Computed values

| crystal | symmetry | system | functional | remark | result |
|---|---|---|---|---|---|
| ordered Ga0.125Al0.875N | Cm | Ru dopant on a Ga site (Ru(Ga)), alloy with an ordered atomic arrangement | DFT-HSE06 | - | nearest-neighbour distance dNN of Ru (neighbour: N), charge +2 1.87 Å; distance of the Ru atom from the lattice site, charge +2 0.12 Å; nearest-neighbour distance dNN of Ru (neighbour: N), charge +1 1.93 Å; distance of the Ru atom from the lattice site, charge +1 0.14 Å; nearest-neighbour distance dNN of Ru (neighbour: N), charge 0 2.01 Å; distance of the Ru atom from the lattice site, charge 0 0.21 Å |
| ordered Sc0.125Al0.875N | Cm | interstitial Ru atom (Ru(i)), alloy with an ordered atomic arrangement | DFT-r2SCAN | - | nearest-neighbour distance dNN of Ru (neighbour: N), charge +3 1.97 Å; nearest-neighbour distance dNN of Ru (neighbour: N), charge +2 2.07 Å; nearest-neighbour distance dNN of Ru (neighbour: N), charge +1 2.26 Å; nearest-neighbour distance dNN of Ru (neighbour: N), charge 0 1.98 Å; nearest-neighbour distance dNN of Ru (neighbour: N), charge -1 2.03 Å; nearest-neighbour distance dNN of Ru (neighbour: N), charge -2 2.06 Å |
| wurtzite InN | P63mc | Ru on In's site | DD-RSH-CAM | this charge state isn't settled | nearest-neighbour distance dNN of Ru (neighbour: N), charge +3 1.86 Å; distance of the Ru atom from the lattice site, charge +3 0.01 Å; nearest-neighbour distance dNN of Ru (neighbour: N), charge +2 1.90 Å; distance of the Ru atom from the lattice site, charge +2 0.03 Å |
| YAl3N4 | Cm | Ru dopant on an Y site (Ru(Y)), alloy with an ordered atomic arrangement | DFT-r2SCAN | this charge state isn't settled | nearest-neighbour distance dNN of Ru (neighbour: N), charge +3 1.85 Å; distance of the Ru atom from the lattice site, charge +3 0.04 Å; nearest-neighbour distance dNN of Ru (neighbour: N), charge -1 2.07 Å; distance of the Ru atom from the lattice site, charge -1 0.19 Å; nearest-neighbour distance dNN of Ru (neighbour: N), charge -2 2.07 Å; distance of the Ru atom from the lattice site, charge -2 0.37 Å |